DFT results

[DFT-LDA] ZrVI6 (P-31m) (remark: not the ground state; without LO-TO splitting): maximum zone-center phonon frequency (no LO-TO splitting) = 230 1/cm
[r²SCAN] Mg2CdZn2Se5 (R3m) (remark: without LO-TO splitting): maximum zone-center phonon frequency (no LO-TO splitting) = 323 1/cm
[PET-MAD-S 1.6 (machine-learned potential)] CaZnAl (C2/m) (remark: without LO-TO splitting): maximum zone-center phonon frequency (no LO-TO splitting) = 288 1/cm
[r²SCAN] In₂Se (P3̄m1, no. 164) (remark: without LO-TO splitting): maximum zone-center phonon frequency (no LO-TO splitting) = 124 1/cm
[GGA-PBEsol] Ga₄InIrY (P4/mmm, no. 123) (remark: without LO-TO splitting): maximum zone-center phonon frequency (no LO-TO splitting) = 228 1/cm
[GGA-PBEsol] HfTa2N (P4/nmm), at 6 GPa (remark: without LO-TO splitting): maximum zone-center phonon frequency (no LO-TO splitting) = 598 1/cm
[rVV10] Te₂O₃F₂ (P1̄, no. 2), (001)-plane biaxial strain: -1% (remark: without LO-TO splitting): maximum zone-center phonon frequency (no LO-TO splitting) = 659 1/cm
[HSE] In₂Zn₃O₆ (R3m, no. 160), +3% equibiaxial strain in (0001), other strain components zero (remark: without LO-TO splitting): maximum zone-center phonon frequency (no LO-TO splitting) = 617 1/cm
[vdW-DF3-opt2] Cu2ZnGeTe4 (I-4), +2% uniaxial strain along [100] (remark: without LO-TO splitting): maximum zone-center phonon frequency (no LO-TO splitting) = 207 1/cm
[DFT-LDA] Sn₂CdPbSe₄ (Pmmm, no. 47) (remark: without LO-TO splitting): maximum zone-center phonon frequency (no LO-TO splitting) = 148 1/cm
[HSE] In4P3As (P3m1) (remark: without LO-TO splitting): maximum zone-center phonon frequency (no LO-TO splitting) = 337 1/cm
[r²SCAN] Al₂Fe₇ (P3̄m1, no. 164), pressurized to 9 GPa (remark: without LO-TO splitting): maximum zone-center phonon frequency (no LO-TO splitting) = 380 1/cm